DFT results

HSE06 hybrid DFT gives the (101̄0) surface plane of trigonal Cu₄AgNi in P3̄m1 (9.0 Å film) (remark: doubtful: it includes the strain energy of another functional's geometry) a γ_surf of 1.12 J m-2.
GGA-PBEsol predicts that a neutral Zn vacancy defect in tetragonal SnZnAu₂Sr in I4̄m2 (25-atom cell) has a density of states N(E) averaged over approximately E_F ± 0.4 eV of 0.477 states/eV per atom.
r2SCAN meta-GGA predicts that the (110) surface plane of chalcopyrite InAgSe₂ in I4̄2d (6.4 Å film) has an electron affinity (EA) of 4.16 eV.
DFT-LDA gives the (110) surface plane of tetragonal AlCa₂Sr in P4/mmm (10.7 Å film) a γ_surf of 0.71 J m-2.
GGA-PBEsol gives a neutral O interstitial in Ti3S5Te in P3m1 (36-atom cell, from the pure elements) (remark: doubtful: it includes the strain energy of another functional's geometry) an energy of formation of -0.94 eV.
rVV10 gives monoclinic ReMo₄S₉Te in Cm a V/N of 19.4 A^3/atom.
GGA-PBEsol predicts that Cu at the Zn position in orthorhombic ordered Cd₀.₅Zn₀.₅S₀.₇₅Se₀.₂₅ in Fmm2 (25% Cu) has a calculated largest E_g near the Fermi energy of 0.977 eV and a calculated electronic gap between occupied and empty levels of 0.000 eV.
PET-MAD-S 1.6 (machine-learned potential) predicts that FrRbK2Br2Cl2 in P2/m has a G_Hill of 8.33 GPa, an E_Hill of 20.98 GPa, a highest zone-center phonon frequency of the computed cell of 140.4 cm-1, an E_mix (ref. FrRbK₂Cl₄ and FrRbK₂Br₄, both P2/m) of 2.644 meV/atom, a Poisson's ratio ν_H in the Hill approximation of 0.259 and a polycrystalline longitudinal sound velocity of 2.785 km/s.
HSE06 hybrid DFT predicts that the (100) surface plane of tetragonal CoSc₂Si₂ in P4/mbm (6.1 Å film) has a density of states N(E) averaged over approximately E_F ± 0.2 eV of 0.650 states/eV per atom.
HSE06 hybrid DFT gives the (100) surface plane of tetragonal RhCaSb₂ in P4/nmm (8.6 Å film) (remark: doubtful) a density of states N(E) averaged over approximately E_F ± 0.2 eV of 0.185 states/eV per atom.
GGA-PBEsol predicts that the (11-20) surface of IrRh2CoAl4 in R-3m (6.2 Å film) has a work function φ of 4.98 eV.
GW (G0W0@r2SCAN) predicts that orthorhombic MgSrBaAs₂ in Cmc2₁ has a calculated band gap of 1.68 eV.
optB86b-vdW gives a neutral N interstitial in WAlN2 in P3m1 (32-atom cell) a density of states N(E) averaged over approximately E_F ± 0.4 eV of 0.209 states/eV per atom.
PBEsol+SOC predicts that hexagonal V₃Ta₃Si₂Ge in P6̄ has a density of states N(E) averaged over approximately E_F ± 0.4 eV of 0.827 states/eV per atom, a largest single-site spin moment (m_max) of 0.690 Bohr magnetons and a largest magnitude of the atomic orbital moment μ_L of 0.024 Bohr magnetons.
GGA-PBEsol gives monoclinic Ba₂OFAt in C2/m a lattice parameter a of 14.18 angstrom, a unit cell dimension b of 4.338 angstrom and a c lattice constant of 10.71 angstrom.
HSE06 hybrid DFT gives a neutral Hf-on-W antisite (site 1 of 6) in HfTiW14 in Cmmm (32-atom cell) a density of states N(E) averaged over approximately E_F ± 0.4 eV of 0.460 states/eV per atom.
GW (G0W0@r2SCAN) gives trigonal V₂Pd₃S₈ in P3̄m1 a calculated smallest valence-to-conduction band gap at the same k-point of 2.450 eV.
GGA-PBEsol predicts that a (101̄0)-oriented film of AlHf₂B₆ (about 9 Å thick ({11-20} on the underlying hexagonal axes), with Ti for the outermost Hf) has an average distance from each atom to its closest neighbor of 1.939 angstrom, a vertical distance between the top and bottom atoms of 7.521 angstrom and a nearest-neighbor distance between a substituted site and the rest of the film of 2.379 angstrom.
DFT-LDA predicts that trigonal Ni₂Pd in P3̄m1 has a density of states N(E) averaged over approximately E_F ± 0.2 eV of 1.737 states/eV per atom, a spin polarisation in the vicinity of the Fermi level of -71.14 % and a largest single-site spin moment (m_max) of 0.719 Bohr magnetons.
DFT-LDA predicts that the (100) surface of ScRhAu2 in I4/mmm (5.8 Å film) has a work function φ of 4.83 eV.
rSCAN predicts that tetragonal Mo₂TaC₂ in P4/mbm (remark: doubtful: it includes the strain energy of another functional's geometry) has an E_f of 0.15 eV/atom.
r2SCAN+rVV10 predicts that P at the N position (site 4 of 5) in rhombohedral Al₂B₅N₅As₂ in R3m (5% P) has a density of states N(E) averaged over approximately E_F ± 0.4 eV of 0.072 states/eV per atom.
SOGGA gives Cs2NiCl5 in I4mm a θ_D from the mean sound velocity of 141.8 K.
r2SCAN+D3(BJ) predicts that Pb substituting for Ga (site 2 of 2) in γ-GaSe in R3m (1 in 14) has a substitution energy E_sub of 1.88 eV.
HSE06 hybrid DFT gives the (101̄0) surface plane of trigonal Zr₆CO₂ in P3̄1m (14.6 Å film) (remark: doubtful: it includes the strain energy of another functional's geometry) a γ_surf of 1.63 J m-2.
PET-MAD-S 1.6 (machine-learned potential) gives a neutral Ge vacancy defect in rhombohedral Ga₃Pd₄Ge in R3 (32-atom cell, from the pure elements) an energy of formation of 0.53 eV.
DFT-LDA predicts that a (0001) film of Mn3Co (about 8 Å thick) has a work function φ of 5.32 eV.
HSE06 hybrid DFT predicts that the (110) surface plane of tetragonal AlZn₃ in P4/mmm (11.8 Å film) has a calculated band gap of 0.00 eV.
GGA-PBEsol gives Cl at the C position in triclinic Zr₄CN₃ in P1̄ (1 in 4) a substitution energy E_sub of 1.60 eV.
rVV10 gives O at the S position (site 1 of 2) in rhombohedral TaS₂ in R3̄m (1 in 16) a density of states N(E) averaged over approximately E_F ± 0.4 eV of 0.486 states/eV per atom.
DFT-LDA gives the (100) surface of PtNi2Cu5 in I4/mmm (7.2 Å film) a density of states N(E) averaged over approximately E_F ± 0.2 eV of 0.985 states/eV per atom.
HSE06 hybrid DFT gives the (001) surface plane of orthorhombic ZrZn₂Ge₂ in Cmcm (3.8 Å film) (remark: doubtful) a density of states N(E) averaged over approximately E_F ± 0.2 eV of 0.367 states/eV per atom.